DFT results

formula; symmetry; system; method; remark; surface energy [J/m2]
Hf5Ru4Zn; P4/mmm; (110) face, thickness t = 9.1 Å; MACE-MPA-0 (machine-learned potential); -; 1.85
Ti3Ni5; P4/mmm; (110) surface, 4.3 Å film; r2SCAN+rVV10; -; 2.20
BeZnTe2; P3m1; (11-20) face, thickness t = 10.3 Å; r2SCAN+rVV10; -; 0.41
NbPtCu; P-6m2; (11-20) face, thickness t = 10.8 Å; GGA-PBEsol; -; 2.54
WNi3; P63/mmc; (10-10) face, thickness t = 8.7 Å; r²SCAN; -; 2.20
LaYPt2; Amm2; (110) face, thickness t = 10.2 Å; WC; doubtful: it includes the strain energy of another functional's geometry; 1.06
HfGe; Fm-3m; (001) face, thickness t = 16.1 Å; r²SCAN; -; 1.00
KSbF6; Fm-3m; (001) face, thickness t = 9.0 Å; MACE-MPA-0 (machine-learned potential); -; 0.12
Ni3Cu; Imm2; (100) surface, 4.9 Å film; HSE; doubtful: it includes the strain energy of another functional's geometry; 1.52
La3Ga3Ge; Imm2; (010) face, thickness t = 6.6 Å; SevenNet-0 (machine-learned potential); -; 0.86
Sc3Hf2N4; C2/m; (001) face, thickness t = 20.2 Å; vdW-DF2; doubtful: it includes the strain energy of another functional's geometry; 1.73
RhPt2Zn; I4/mmm; (100) face, thickness t = 7.7 Å; HSE; doubtful: it includes the strain energy of another functional's geometry; 2.00
GaO; P41212; (001) face, thickness t = 11.2 Å; vdW-DF; doubtful: it includes the strain energy of another functional's geometry; 1.44
Sc2Pt5Zn; Pbam; (100) face, thickness t = 8.3 Å; HSEsol; doubtful: it includes the strain energy of another functional's geometry; 2.30
Zr2InAl; I-4m2; (100) face, thickness t = 6.2 Å; r²SCAN; -; 1.69
CrAl4; I4/m; (101) face, thickness t = 12.1 Å; r2SCAN+SOC; doubtful: it includes the strain energy of another functional's geometry; 1.30
KBaSb; F-43m; (110) surface, 17.3 Å film; LAK; doubtful: it includes the strain energy of another functional's geometry; 0.39
Pt2Pd2Ni5; C2/m; (100) face, thickness t = 5.2 Å; EAM (force field); -; 1.94
Pt4CuGa; C2/m; (100) face, thickness t = 22.0 Å; GGA-PBEsol; -; 1.99
Ca3Al2Ge4; C2/m; (110) face, thickness t = 15.4 Å; PET-OMAD-S (machine-learned potential); -; 0.82
CsSnS3; P-1; (110) face, thickness t = 7.2 Å; SevenNet-l3i5+D3(BJ) (machine-learned potential); -; 0.24
MgPbSSe; P-6m2; (11-20) face, thickness t = 8.0 Å; HISS; doubtful: it includes the strain energy of another functional's geometry; 0.21
Nb2W2Mo; Fmm2; (010) surface, 9.0 Å film; r2SCAN+rVV10; -; 3.22
In3Al2P3Sb2; Cm; (010) surface, 8.4 Å film; PET-MAD-S 1.6 (machine-learned potential); -; 0.60
Hf4RhPd; Cmmm; (100) face, thickness t = 6.9 Å; r²SCAN; -; 2.00
Hf2Ta2NbC5; I4/mmm; (001) surface, 11.2 Å film; SevenNet-l3i5 (machine-learned potential); -; 1.95
ScO; R-3m; (11-20) face, thickness t = 6.6 Å; N12; doubtful: it includes the strain energy of another functional's geometry; 1.04
Ta2CoAl3; P63/mmc; (10-10) surface, 13.2 Å film; GGA-PBEsol; -; 2.25
CuSnSb2; I-42d; (110) surface, 4.3 Å film; DFT-LDA; doubtful: it includes the strain energy of another functional's geometry; 0.59
MgHg3ZnTe5; R3m; (11-20) surface, 4.5 Å film; GGA-PBEsol; -; 0.19
MgZrPdAg; F-43m; (110) face, thickness t = 4.6 Å; r²SCAN; -; 1.31
PtCu4; I4/mmm; (110) face, thickness t = 7.7 Å; GGA-PBEsol; -; 1.94